Crystal & Space group & Case & Theory & e²qQ/h of ²⁷Al [MHz] & Atomic spin population (Voronoi partitioning) [electrons] \\
\hline
alpha-Al2O3 & R-3c & C on O's site next to interstitial H, charge 0, spin 1/2, about C1 symmetry, nucleus: Al with 5 O at 1.83 to 2.04 Å and 1 C at 2.08 Å, 2.08 Å from the atom with the most spin & PBEsol on HSE06 geometries & -4.84 & 0.051 \\
wurtzite AlN & P6$_3$mc & Si atom occupying a N lattice site (Si$_{\mathrm{N}}$), charge +1, spin 1, about Cs symmetry, nucleus: Al with 3 N at 1.84 to 1.87 Å and 1 Si at 2.31 Å, 2.31 Å from the atom with the most spin, mean of 2 alike & r²SCAN on HSE06 geometries & 8.35 & 0.119 \\